Computed values

| formula | case | functional | remark | Hf 4f7/2 core ionization energy (relative to the vacuum level of the surface with no adsorbate, calibrated using one experimental peak) [eV] |
|---|---|---|---|---|
| hydroxylated monoclinic HfO2(-111) surface (2.3 terminal OH/nm², 2.3 bridging OH/nm²) | surface Hf atom (bonded to 7 O; 1.8 Å below the adsorbate-free surface's top heavy atom) beside intact adsorbed NbCl5, 0.76 nm⁻² coverage | r²SCAN ΔSCF on r²SCAN+rVV10 geometries | its lab check passed, but had no case like this; its calibration, in a metal, may not carry over; a bond of the surface opens; less sure for a transition metal in a compound | 21.49 |